{"compound": "Fe2CoPd", "space_group": "P4/mmm", "system": "(110) surface, 7.8 Å film", "method": "PET-OMat-S (machine-learned potential)", "surface energy [J/m2]": 2.0}
{"compound": "wurtzite ZnS", "space_group": "P63mc", "system": "(11-20) surface, 7.7 Å film", "expt.": "ZnS (phase not stated): electron affinity = 3.9 eV (300 K)", "method": "DFT-r2SCAN", "electron affinity [eV]": 3.2}
{"compound": "rutile HfO2", "space_group": "P42/mnm", "system": "(100) surface, 12.0 Å film", "expt.": "HfO2 (phase not stated): electron affinity = 2.7 eV", "method": "DFT (LDA)", "electron affinity [eV]": 4.1}
{"compound": "ordered PbSe0.75Te0.25", "space_group": "R-3m", "system": "neutral selenium-on-tellurium antisite (Se_Te), 32 atoms per supercell", "method": "DFT-PBEsol", "mean outward shift of the defect site's first shell of neighbours [Å]": -0.091, "largest shift of a host atom [Å]": 0.094}
{"compound": "LaB6", "space_group": "Pm-3m", "system": "(111) surface, 9.5 Å film", "method": "DFT-PBE", "remark": "doubtful: it includes the strain energy of another functional's geometry", "surface energy [J/m2]": 1.5}
{"compound": "Sc2S2Se", "space_group": "I-4m2", "system": "(100) surface, 9.4 Å film", "method": "DFT (LDA)", "mean distance to the nearest neighbour [Å]": 2.467, "distance between the film's outermost nuclei [Å]": 7.949, "shortest distance between two atoms [Å]": 2.328}
{"compound": "hexagonal-diamond germanium (11-20)", "space_group": "P63/mmc", "system": "film thickness: 10.0 Å, termination: H", "method": "HSEsol", "ionization energy [eV]": 4.9}
{"compound": "ZrOTe", "space_group": "P213", "method": "MACE-MPA-0 (machine-learned potential)", "volume [Å³/atom]": 18}
{"compound": "CSi7", "space_group": "P-4m2", "system": "neutral silicon vacancy (V_Si) (site 2 of 4), 32 atoms per supercell", "method": "DFT-PBEsol", "remark": "doubtful", "density of states within about 0.4 eV of the Fermi level [states/eV per atom]": 0.199}
{"compound": "ordered Na0.5Li0.5Ta0.5Nb0.5O3", "space_group": "C2", "method": "DFT-PBE", "hole mass (harmonic mean over directions) [m_e]": 2.093}
{"compound": "fluorite-type Al2Cu (1 1 0)", "system": "6.1 Å thick", "method": "rev-vdW-DF2", "work function [eV]": 4.6}
{"compound": "TiNiSi2", "space_group": "Pmn21", "method": "DFT-r2SCAN", "density of states within about 0.2 eV of the Fermi level [states/eV per atom]": 0.333}
{"compound": "ordered NbAs0.5P0.5 (0 1 0)", "space_group": "Imm2", "system": "8.5 Å thick", "method": "DFT-PBE", "work function [eV]": 4.6}
{"compound": "Ge3Sn2SiN8", "space_group": "Pm", "system": "neutral H interstitial, 28-atom cell", "method": "DFT-PBEsol", "largest shift of a host atom [Å]": 0.702}
{"compound": "Mg7Ge7C2N12", "space_group": "P-1", "system": "pair in the close arrangement", "method": "DFT-PBEsol", "shortest distance between the two C atoms [Å]": 2.360}
{"compound": "GeSb2Se4", "space_group": "R3m", "method": "DFT (LDA)", "calculated band gap [eV]": 0.2}
{"compound": "PbSi3C4 (11-20)", "space_group": "P3m1", "system": "6.5 Å thick", "method": "DFT-PBEsol", "surface energy [J/m2]": 1.3}
{"compound": "MnP-type nickel monosilicide (0 0 1)", "space_group": "Pnma", "system": "11.2 Å thick", "method": "DFT-PBEsol", "density of states within about 0.2 eV of the Fermi level [states/eV per atom]": 0.403}
{"compound": "ordered PdTe0.75Se0.25S", "space_group": "P1", "method": "DFT (LDA)", "calculated band gap [eV]": 0.3}
{"compound": "LiC6", "space_group": "P6/mmm", "system": "(10-10) surface, 7.5 Å film", "method": "DFT-r2SCAN", "density of states within about 0.2 eV of the Fermi level [states/eV per atom]": 0.287}
{"compound": "Cu2O (cuprous oxide)", "space_group": "Pn-3m", "system": "substitutional zinc on the copper site (Zn_Cu), 1/16 substitution", "method": "DFT-PBEsol", "substitution energy [eV]": 0.2}
{"compound": "AlSb (aluminum antimonide)", "space_group": "I-4m2", "system": "(1 0 0) facet, 13.7 Å thick", "method": "DFT (LDA)", "remark": "doubtful: it includes the strain energy of another functional's geometry", "surface energy [J/m2]": 0.6}
{"compound": "NiFe (1 0 0)", "space_group": "Pmmn", "system": "5.0 Å thick", "method": "DFT-PBEsol", "work function [eV]": 4.3}
{"compound": "Zn4SnSiO8", "space_group": "I-4", "system": "neutral H interstitial, 28-atom cell, from the pure elements", "method": "PW91", "remark": "doubtful: it includes the strain energy of another functional's geometry", "formation energy [eV]": 0.7}
{"compound": "Sc2InN3", "space_group": "Immm", "method": "PET-OMat-S (machine-learned potential)", "formation energy [eV/atom]": -1.2}
{"compound": "ScInAl2N4", "space_group": "P2/m", "method": "DFT-r2SCAN", "calculated band gap [eV]": 2.3}
{"compound": "MoCo2B4", "system": "(001)-oriented slab, approx. thickness 12 Å, Fe instead of the outermost Co", "method": "DFT-PBEsol", "mean distance to the nearest neighbour [Å]": 1.933, "height between the outermost atoms [Å]": 10.73, "distance from a replaced site to the nearest atom of the rest of the film [Å]": 2.017}
{"compound": "Ga6P5As", "space_group": "P3m1", "system": "neutral arsenic-on-gallium antisite (As_Ga) (site 2 of 6), 36 atoms per supercell", "method": "DFT-r2SCAN", "mean outward shift of the defect site's first shell of neighbours [Å]": 0.138, "largest shift of a host atom [Å]": 0.139}
{"compound": "NbNiSi", "space_group": "F-43m", "system": "substitutional platinum on the nickel site (Pt_Ni), 1/8 substitution", "method": "DFT-PBE", "density of states within about 0.4 eV of the Fermi level [states/eV per atom]": 0.697}
{"compound": "Fe14CoPd", "space_group": "Pm-3m", "method": "EAM (force field)", "bulk modulus [GPa]": 176}
{"compound": "Hf2ZrSTe3Se2", "space_group": "Cm", "method": "optB88-vdW", "density of states within about 0.4 eV of the Fermi level [states/eV per atom]": 0.200}
{"compound": "ScSbSe2Te", "space_group": "R3m", "method": "DFT-r2SCAN", "remark": "doubtful", "mean electron effective mass [m_e]": 0.54}